Calculated properties

According to RPBE on rescaled r2SCAN geometries, nitrogen interstitial migration in cubic TiC (No. 225) (stable configuration: substitutional N on the C sublattice plus the ejected C atom) (remark: not checked against measurements; the lowest interstitial has a host atom off its site, which may take a high barrier to reach; in the undisturbed crystal it would dissolve less, bind to vacancies much more strongly and perhaps move faster) has a migration energy for three-dimensional diffusion excluding zero-point energy of 2.89 eV and a migration energy E_m for three-dimensional diffusion including r2SCAN ZPE of 2.88 eV. According to PBEsol ΔSCF on HSE06 geometries, a Si atom (bonded to 3 Si at 2.31 to 2.36 Å and 1 Sb at 2.62 Å; bonded to the added Sb; 2.0 Å into the Si from the interface) at a Si dangling bond (backed by two Si and one O) with Sb in place of the Si (charge 0; 0.1 Å into the Si from the interface) in a stack of Si(001)–HfO2 interface (remark: atoms' shifts narrowly missed their lab check; one small model of the interface; the frozen core made Si's shifts 12% too large in test molecules) has a Si 2p chemical shift relative to the same atom in the absence of the defect of 0.11 eV, an initial-state contribution to the Si 2p core-level shift relative to the same atom without the defect of 0.21 eV and a core-hole screening contribution to the Si 2p shift with respect to the same atom in the absence of the defect of -0.10 eV. According to r²SCAN, an O_C-F_i pair in 4H-SiC (4H polytype, charge 0, Cs symmetry, atom: the defect's F, with 2 Si and 1 O as neighbours) (remark: may depend on the cell's size and k-points) has a largest eigenvalue of the on-site force-constant matrix (all other atoms held fixed) of 19.7 eV/Å², an on-site IFC (intermediate axis, other atoms fixed) of 12.6 eV/Å² and a smallest eigenvalue of the on-site force-constant matrix with all other atoms held fixed of 5.20 eV/Å². According to transition-state theory with Eckart tunneling on CCSD(T)//ωB97X-D3(BJ), the protolytic elimination of HI from Ti(OH)2I2 + H2O to form Ti(OH)3I in the gas phase (remark: the same calculation in ωB97M-V missed its lab check on rates; its basis overbinds saddles with such heavy atoms, so the barrier is probably too low) has a log₁₀ of the rate coefficient in cm³ molecule⁻¹ s⁻¹ at 100 °C in the high-pressure limit of -17.2, a log₁₀ of the rate coefficient in cm³ molecule⁻¹ s⁻¹ at 200 °C in the high-pressure limit of -16.5, a log₁₀ of the rate coefficient in cm³ molecule⁻¹ s⁻¹ at 300 °C in the high-pressure limit of -15.9 and a log₁₀ of the rate coefficient in cm³ molecule⁻¹ s⁻¹ at 400 °C in the high-pressure limit of -15.5. At the r2SCAN on HSE06 geometries level, Ti on Hf's site next to Y on Zr's site in HfZrO4 (Pc) (polar orthorhombic phase, Hf and Zr in alternate (001) planes, charge 0, spin 1/2, about C1 symmetry, nucleus: Zr with 7 O at 1.98 to 2.29 Å, 3.15 Å from the atom with the most spin) (remark: hardly checked against measurements for such a metal; a lower, rearranged state exists; the isotropic part is numerically unsure by about 3 MHz; the isotropic part lacks core polarization; in a test radical the isotropic part was over 25% off the all-electron value) shows an isotropic component of the ⁹¹Zr hyperfine tensor of 3.16 MHz. At the ωB97M-V//r2SCAN+rVV10 level, the reaction Sr* + 2 F* + 2 HI(g) → Sr vacancy + SrI2(g) + 2 HF(g) at a top Sr atom (originally bonded to 7 F) on (111) facet of SrF2 (1.29 nm² supercell) (remark: r2SCAN+rVV10 missed its lab check on which materials etch) shows an overall reaction energy per atom removed of 5.99 eV. At the optB86b-vdW level, SnS2 under PtSSe (Se-Pt-S from the bottom), AbC CaB-stacked bilayer (stacking order: bottom → top, anions: uppercase, in-plane lattices: strained to match) (remark: not checked against measurements) shows an electrostatic potential difference (vacuum above minus vacuum below) of -769.8 mV. According to RPBE on r2SCAN geometries, an Zn atom occupying an W site in amorphous W36Si14N50 (mean value over the sites sampled) (remark: not checked against measurements; a learned potential made the glass; the glass settled further at some sites; only 2 sites gave a value; sites were chosen for an easy hop of the host's atom) has an activation barrier for a jump into an adjacent vacant W site of 0.48 eV. At the r²SCAN level, Sn at the coincidence interface of Cu(111) with W(110) (one solute atom per 1.11 nm², matched at 10:8 surface cells, rotated by 5.3°, W strained by -0.3% and -2.3%) (remark: not checked against measurements; an idealized interface, with no sites tried inside the W) shows an E_seg,min (from a bulk Cu substitutional site, negative if bound) of -0.24 eV. According to HSE06 ΔSCF on r2SCAN+rVV10 geometries, a C atom (in C9H17N2Zr; bonded to H, 2 C and Zr; one of 5 alike) of the adsorbed product of the step O-H* + ZrCp(NMe2)3 → O-Zr(C5H5)(NMe2)2* + HNMe2 on hydroxylated wurtzite ZnO(0001), with 5.6 bridging OH per nm² (coverage 0.92 per nm²) (remark: its lab check passed, but had no case like this; the slab has an unscreened polarization field; the slab's own field lowers the top's lines by roughly 0.2 eV against the substrate's; the product may have lower forms) has a C 1s BE (vs. E_vac of the adsorbate-free surface, one-point calibration to experiment) of 287.76 eV. According to HSE, Mg/Zr co-substituted wurtzite-type AlN with cation fractions x_Mg = 25% and x_Zr = 25% and the dopants fully segregated to every second cation plane normal to [0001] (single-domain configuration, supercell of Al24Mg12Zr12N48, σ_ij = 0 for all components) (remark: the same calculation in r2SCAN+rVV10 missed its lab check) has a d33 piezoelectric coefficient of 20.5 pm/V, a d31 piezoelectric coefficient of -7.5 pm/V, a d15 piezoelectric coefficient of -5.0 pm/V and a substrate-clamped piezoelectric response d33,f along c of 11.30 pm/V. According to HSE, a Bi_Si-Te_Si pair in diamond cubic Si (No. 227) (net spin moment: 0 μB for charge +3, 1 μB for charge +2) (remark: one charge is never the lowest (negative U); the pair isn't bound at some charges; such barriers missed their lab check, and real ones can be far lower) has a classical hole capture barrier at charge +2 from the configuration coordinate diagram of 0.00 eV and a Marcus barrier for hole capture in charge state +2 of 0.00 eV.